Calculated properties

Compound; Space group; Case; Method; Result
TaNbVN3; P-6; -; PET-OMat-S (machine-learned potential); elastic constant C44 143.8 GPa
W₂HfGe₃Si₃; I4mm, tetragonal; -; optB88-vdW; density of states within about 0.2 eV of the Fermi level 0.264 states/eV per atom
CoPd3Si4; Pm; +2.4% biaxial strain in the (001) plane; AM05; density of states at the Fermi level 0.273 states/eV per atom
KMo3S3; P63/m; -1% biaxial strain in the (0001) plane; PET-OMAD-S+D3(BJ) (machine-learned potential); "energy relative to the unstrained cell 0.922 meV/atom; mean in-plane stress, positive in tension -0.813 GPa"
Ni₄GeSi₃; R3, rhombohedral; biaxial ε∥ = -1%, (0001) plane; PBE; "lattice constant a 6.374 Å; lattice constant c 8.108 Å; density 6.839 g/cm³; mean distance to the nearest neighbour 2.380 Å; shortest distance from Ge to its first shell of neighbours 2.476 Å; longest distance from Ge to its first shell of neighbours 2.482 Å"
SiSn; Pm3̄m, cubic; -; LDA; "density of states within about 0.2 eV of the Fermi level 0.516 states/eV per atom; mean Fermi velocity 14.06 10⁵ m/s; energy relative to the Pm structure 377.1 meV/atom"
Mg2TiSiO6; R3; -1.6% biaxial strain in the (10-10) plane; rigid-ion Morse (force field); volume 9.7 Å³ per atom
SnTiBa₂O₆; P4/mmm, tetragonal; (110) plane strained biaxially by +2%, remaining dimensions unchanged; r2SCAN; mean electron effective mass 0.38 electron masses
V₃Rb₃O₈; P3̄m1, trigonal; -; PBE+U; volume 16.7 Å³ per atom
cubic FeBaO₃; Pm3̄m, cubic; biaxial ε∥ = +1%, (001) plane; MACE-MPA-0 (machine-learned potential); "energy relative to the unstrained cell 1.529 meV/atom; mean in-plane stress, positive in tension 1.844 GPa"
SnMgN₂; R3m, rhombohedral; under 10 GPa pressure; PBE; lowest optical phonon at the zone centre (negative if imaginary) 111.9 cm⁻¹
ScB₇N₈; Amm2, orthorhombic; -; LDA; computed band gap 1.61 eV